AgGeS₂Se [C2/m], 2D slab, 2 monolayers by DFT-r2SCAN => D(E) averaged from about 0.2 eV below to about 0.2 eV above E_F 0.596 states/eV per atom
Sc6NiZn5 [Cmmm], (010) surface, 6.9 Å film by HISS => D(E) averaged from about 0.2 eV below to about 0.2 eV above E_F 0.777 states/eV per atom
HfPd₂Pt(001) surface [Cmcm], 4.6 Å thick by HSE12s => D(E) averaged from about 0.2 eV below to about 0.2 eV above E_F 0.308 states/eV per atom
CrMgO₃(10-11) surface [R-3], 8.2 Å thick by DFT-PBEsol => D(E) averaged from about 0.2 eV below to about 0.2 eV above E_F 0.379 states/eV per atom, spin polarisation of the electronic states near the Fermi level 100 %, maximum local spin moment 2.036 μB
In₂TaTi₃(110) surface [P4/mmm], 9.3 Å thick by DFT-HSE06 => D(E) averaged from about 0.2 eV below to about 0.2 eV above E_F 0.917 states/eV per atom
Hf₅Rh₄Ru [P4/mmm] by DFT (LDA) => D(E) averaged from about 0.2 eV below to about 0.2 eV above E_F 0.743 states/eV per atom
AgRu(11-20) surface [R-3m], 9.5 Å thick by DFT-PBEsol => D(E) averaged from about 0.2 eV below to about 0.2 eV above E_F 1.401 states/eV per atom
In₄ScY₃, film with its surfaces parallel to the (110) planes, ca. 10 Å thick, outermost indium exchanged for zinc by DFT-PBEsol => D(E) averaged from about 0.2 eV below to about 0.2 eV above E_F 1.103 states/eV per atom
Sn₂V(0001) surface [P6₄22], 4.9 Å thick by DFT-PBEsol => D(E) averaged from about 0.2 eV below to about 0.2 eV above E_F 1.113 states/eV per atom, spin polarisation of the electronic states near the Fermi level 39.48 %, maximum local spin moment 2.456 μB
Ni₂PtTi₂, film with its surfaces parallel to the (100) planes, approximately 10 Å thick, indexed in the ordered unit cell, with Pd on the outermost Ni sites by DFT-PBEsol => D(E) averaged from about 0.2 eV below to about 0.2 eV above E_F 0.685 states/eV per atom
Zr2Pt2Ga [C2/c], (010) surface, 11.2 Å film by DFT-r2SCAN => D(E) averaged from about 0.2 eV below to about 0.2 eV above E_F 0.746 states/eV per atom
Mo₅Ta(10-10) surface [P-3m1], 15.5 Å thick by HSEsol+SOC (remark: doubtful) => D(E) averaged from about 0.2 eV below to about 0.2 eV above E_F 0.508 states/eV per atom
ZrPd4Zn5 [P4/mmm], (110) surface, 8.7 Å film by DFT-r2SCAN => D(E) averaged from about 0.2 eV below to about 0.2 eV above E_F 0.489 states/eV per atom
Al₄Ta₂Zr(101) surface [I4/mmm], 12.6 Å thick by DFT-PBEsol => D(E) averaged from about 0.2 eV below to about 0.2 eV above E_F 0.586 states/eV per atom
NiCu5Al4 [Cm] by DFT-PBEsol => D(E) averaged from about 0.2 eV below to about 0.2 eV above E_F 0.290 states/eV per atom, G_H 59.31 GPa, VRH-averaged elastic modulus E 155.1 GPa, Poisson's ratio (Voigt–Reuss–Hill average) 0.308, polycrystalline longitudinal sound velocity 5.886 km/s, speed of sound (shear waves, polycrystal) 3.101 km/s
NiSe, (0001) film, about 8 Å thick, with Te for the outermost Se by DFT-PBEsol => D(E) averaged from about 0.2 eV below to about 0.2 eV above E_F 0.800 states/eV per atom
NbTa₄ [I4/m] by r2SCAN+SOC => D(E) averaged from about 0.2 eV below to about 0.2 eV above E_F 1.314 states/eV per atom
Mo₅Pt₄ [I4/mmm] by DFT-r2SCAN => D(E) averaged from about 0.2 eV below to about 0.2 eV above E_F 0.763 states/eV per atom
AsBaPd(11-20) surface [P-6m2], 6.5 Å thick by PBEsol+SOC => D(E) averaged from about 0.2 eV below to about 0.2 eV above E_F 1.067 states/eV per atom
Y6C2NTe3, (010) film, about 11 Å thick ({11-20} on the underlying hexagonal axes) by DFT-r2SCAN => D(E) averaged from about 0.2 eV below to about 0.2 eV above E_F 0.384 states/eV per atom
C₃Ta₃W(11-20) surface [R3m], 4.6 Å thick by vdW-DF-C09 => D(E) averaged from about 0.2 eV below to about 0.2 eV above E_F 0.504 states/eV per atom
Ni4Au2Sn7, (001) film, about 8 Å thick (on the ordered crystal's own axes) by DFT-r2SCAN => D(E) averaged from about 0.2 eV below to about 0.2 eV above E_F 0.582 states/eV per atom
AuZn5 [P21/m], (010) surface, 8.0 Å film by DFT-PBEsol => D(E) averaged from about 0.2 eV below to about 0.2 eV above E_F 0.300 states/eV per atom
LaNi4Zn2 [I4/mmm] by HSE03 => D(E) averaged from about 0.2 eV below to about 0.2 eV above E_F 0.451 states/eV per atom
AgAl₂SiSr(010) surface [Imm2], 4.4 Å thick by DFT-HSE06 => D(E) averaged from about 0.2 eV below to about 0.2 eV above E_F 0.177 states/eV per atom
hcp Ba(10-10) surface, 15.0 Å thick by optB88-vdW => D(E) averaged from about 0.2 eV below to about 0.2 eV above E_F 1.497 states/eV per atom
Ni₄Pt₅, film with its surfaces parallel to the (001) planes, ~8 Å thick ({210} of the parent cubic lattice), outermost Ni replaced by Cu by DFT-r2SCAN => D(E) averaged from about 0.2 eV below to about 0.2 eV above E_F 0.985 states/eV per atom, spin polarisation of the electronic states near the Fermi level -41.72 %, maximum local spin moment 0.881 μB
Fe₂Hf₃In(110) surface [P4/mmm], 12.9 Å thick by r2SCAN+rVV10 => D(E) averaged from about 0.2 eV below to about 0.2 eV above E_F 0.685 states/eV per atom
GaO₂Pd(11-20) surface [R-3m], 4.4 Å thick by DFT-HSE06 => D(E) averaged from about 0.2 eV below to about 0.2 eV above E_F 0.268 states/eV per atom
Co₂GeZn(110) surface [P4/mmm], 4.0 Å thick by DFT-PBEsol => D(E) averaged from about 0.2 eV below to about 0.2 eV above E_F 1.542 states/eV per atom, spin polarisation of the electronic states near the Fermi level -67.87 %, maximum local spin moment 0.804 μB
Zn2Al3 [P-3m1] by DFT-PBEsol => D(E) averaged from about 0.2 eV below to about 0.2 eV above E_F 0.371 states/eV per atom
Sn₂TaTi₃(10-10) surface [P-3m1], 8.1 Å thick by DFT-HSE06 => D(E) averaged from about 0.2 eV below to about 0.2 eV above E_F 0.745 states/eV per atom